In2Se2HI (#25) was studied in PBE+D3(BJ), where its ΔE_f equals -0.11 eV/atom.
K3Ta2NbO9 (#123) (+2% biaxial (110) strain at constant perpendicular cell length) was studied in PBEsol, where its E_strain equals 13.90 meV per atom and its average in-plane normal stress (+ tensile, − compressive) equals 8.605 GPa.